AuV (P4/nmm)
functional: PBEsol
volume: 15.0 Å³/atom

ordered CuIn$_{0.5}$Ga$_{0.5}$Te$_2$ (I$\bar{4}$2m)
functional: r2SCAN
volume: 28.8 Å³/atom

CsSrCO3F (P-6m2), +0.75% biaxial strain in the (11-20) plane
functional: r2SCAN+D3(BJ)-ATM
volume: 17.6 Å³/atom

AgAuIn2Bi2 (F222)
functional: r2SCAN+SOC
volume: 25.2 Å³/atom